We ran r²SCAN on triclinic CuZr₁₅O₃₂ (No. 1) and found that its ΔH_f is -3.47 eV atom⁻¹. When triclinic AgHg₈Zn₃Se₁₂ (No. 1) is calculated with r2SCAN+rVV10, the ΔH_f is -0.34 eV atom⁻¹. We ran r2SCAN+U on monoclinic CrTi₂O₆ (No. 12) and found that its ΔH_f is -2.76 eV atom⁻¹. We ran r²SCAN on orthorhombic SrPdAl (No. 57) and found that its ΔH_f is -0.67 eV atom⁻¹. We ran r²SCAN on Ba3Er2O5Te (P4/mmm) and found that its ΔH_f is -3.22 eV atom⁻¹. When cubic Co₇Si₁₆As (No. 225) is calculated with r²SCAN, the ΔH_f is -0.29 eV atom⁻¹. When monoclinic ScNi₃As₂ (No. 12) is calculated with r²SCAN, the ΔH_f is -0.68 eV atom⁻¹. When monoclinic GdRuO₄ (No. 15) is calculated with r2SCAN+rVV10, the ΔH_f is -2.25 eV atom⁻¹. We ran r²SCAN on triclinic Cs₈Cd₈In₇TiF₄₈ (No. 2) and found that its ΔH_f is -2.84 eV atom⁻¹. When triclinic AgCoF₆ (No. 2) is calculated with r2SCAN+U, the ΔH_f is -1.64 eV atom⁻¹. When orthorhombic Cu₂SnTe₂S (No. 44) is calculated with r2SCAN+rVV10, the ΔH_f is -0.22 eV atom⁻¹. When monoclinic Ba₈Au₅ (No. 12) is calculated with r²SCAN, the ΔH_f is -0.62 eV atom⁻¹. When rhombohedral MgHf₁₆Zr₁₆N₃₂ (No. 160) (NSP calculation) is calculated with r²SCAN, the ΔH_f is -1.73 eV atom⁻¹. We ran r²SCAN on tetragonal Pt₂AgH₂ (No. 139) and found that its ΔH_f is 0.11 eV atom⁻¹. We ran r²SCAN on triclinic Cu₈Ga₇RuO₁₆ (No. 1) and found that its ΔH_f is -1.22 eV atom⁻¹. We ran r2SCAN+rVV10 on triclinic K₂GeSe₃ (No. 2) and found that its ΔH_f is -1.01 eV atom⁻¹. We ran r2SCAN+D4 on Ag2SiS3 (P21/c) and found that its ΔH_f is -0.47 eV atom⁻¹. When tetragonal Nb₂W₃Mo₂ (No. 139) is calculated with r²SCAN, the ΔH_f is -0.07 eV atom⁻¹. When tetragonal MgZnSnO₄ (No. 91) is calculated with r2SCAN+rVV10, the ΔH_f is -2.20 eV atom⁻¹. We ran r2SCAN+rVV10 on cubic InGa₃Sb₄ (No. 215) and found that its ΔH_f is -0.19 eV atom⁻¹. We ran r²SCAN on cubic Y₂RhGa (No. 225) and found that its ΔH_f is -0.72 eV atom⁻¹. We ran HSE on trigonal lutetium oxysulphide (No. 164) and found that its ΔH_f is -3.30 eV atom⁻¹. We ran r²SCAN on trigonal Ti₄MoCo (No. 156) and found that its ΔH_f is -0.10 eV atom⁻¹. When trigonal V₂Re (No. 164) is calculated with r²SCAN, the ΔH_f is -0.37 eV atom⁻¹.